First-principles data

When PH3 adsorbed on the α-quartz SiO2 (0001) surface (9.7 geminal silanols nm⁻²) (coverage 0.70 per nm², intact) is calculated with r2SCAN+rVV10 in VASP (remark: this method missed its lab check), the adsorption energy (negative if bound) is -0.25 eV.